DFT results

tetragonal potassium borohydride, (100) slab, film 7.0 angstroms in thickness
functional: DFT (LDA)
remark: doubtful: it includes the strain energy of another functional's geometry
surface energy per unit area: 0.29 J m-2

Zn4SeTe2S (space group Cm)
functional: DFT-PBEsol
remark: doubtful
⟨ε∞⟩: 8.008
directionally averaged long-wavelength refractive index: 2.830

rhombohedral samarium oxyfluoride
functional: HLE17
DOS within ~0.2 eV of EF: 0.850 states/eV per atom
spin polarisation near the Fermi level: 100 %
largest local magnetic moment (spin contribution): 5.095 μ_B

YInSe2 (space group R3m)
functional: DD-r²SCANH
theoretical largest energy gap near the Fermi level: 1.389 eV
theoretical ε(lowest unoccupied) − ε(highest occupied): 1.389 eV

Ba3Zr2TaO9 (space group P-3m1), neutral Zr_Ba center (site 2 of 2), 30-site supercell
functional: hybrid DFT (HSE06)
DOS within ~0.4 eV of EF: 0.228 states/eV per atom

RaSrCdSb2 (space group Cmc21), (010) surface, 9.4 Å film
functional: hybrid DFT (HSE06)
theoretical lowest direct band-gap energy E_dir: 0.899 eV

Ag3Cu (space group P4/nmm)
functional: DFT (r2SCAN)
mean atomic volume: 15.8 Å³/atom

LaRhNiSi2 (space group P4/nmm), (100) slab, film 8.2 angstroms in thickness
functional: TASK
DOS within ~0.2 eV of EF: 0.607 states/eV per atom

Hf2ZnSi (space group P21/m), (110) slab, film 8.9 angstroms in thickness
functional: DFT (r2SCAN)
surface energy per unit area: 2.50 J m-2

ytterbium rhodium silicide (space group I4/mmm), Pd_Rh center, 1 of 10 replaced
functional: r²SCAN+rVV10
DOS within ~0.4 eV of EF: 2.110 states/eV per atom

La6Al2NO (space group Fm-3m), Pb_Al center, 1 of 8 replaced
functional: hybrid DFT (HSE06)
DOS within ~0.4 eV of EF: 0.398 states/eV per atom

rutile iridium oxide, Ru_Ir center, 1 of 8 replaced
functional: OFR2
DOS within ~0.4 eV of EF: 0.477 states/eV per atom

V2ZnN (space group R-3m)
functional: DFT-PBEsol
DOS within ~0.2 eV of EF: 0.594 states/eV per atom
avg. Fermi velocity vF: 3.158 10⁵ m/s
G_VRH: 112.4 GPa
E_VRH: 280.0 GPa
elastic constant C11: 371.5 GPa
elastic constant C12: 69.05 GPa

CsLuTe2 (space group R-3m), (11-20) surface, 8.8 Å film
functional: DFT (LDA)
ionization energy: 4.41 eV

AuAg2In (space group P4/mmm), neutral Au vacancy, 32-atom cell
functional: r²SCAN+D3(BJ)
DOS within ~0.4 eV of EF: 0.308 states/eV per atom

BaTa2Se2S4 (space group Cm)
functional: DD-RSH-CAM
theoretical band-gap energy: 1.84 eV

Hf3Ge2 (space group P4/mbm), Mn_Ge center, 1 of 12 replaced
functional: hybrid DFT (HSE06)
remark: doubtful: it includes the strain energy of another functional's geometry
substitutional energy: 2.58 eV

HfCo6As4 (space group P-6m2), P_As center (9-fold site), 1 of 12 replaced
functional: DFT-PBEsol
DOS within ~0.4 eV of EF: 0.740 states/eV per atom

Pd2AgCu3, (101)-cut slab, film thickness ~8 Å, {310}-oriented with respect to the parent cubic axes
functional: DFT-PBEsol
DOS within ~0.2 eV of EF: 0.374 states/eV per atom

Pb4Sn2S3Te3 (space group P3m1), neutral Va_Sn center (next to 6 Te), 48-atom cell, μi = μi(pure element)
functional: DFT-PBEsol
remark: doubtful
defect formation energy: 1.08 eV

SrBiBS4 (space group C2/m), (110) slab, film 11.2 angstroms in thickness
functional: DFT-PBEsol
ionization energy: 5.37 eV

HfNbN2 (space group P-6m2), P_N center (next to 3 Hf and 3 Nb), 1 of 24 replaced
functional: optB86b-vdW
DOS within ~0.4 eV of EF: 0.308 states/eV per atom

Zr5Ag (space group P4/mmm), neutral Zr_Ag center, 24-site supercell, μ_Ag at the Ag-rich limit
functional: DFT (LDA)
remark: doubtful: it includes the strain energy of another functional's geometry
defect formation energy: 0.95 eV

Na2CdSiSe3S (space group Cm)
functional: DFT (r2SCAN)
theoretical band-gap energy: 2.45 eV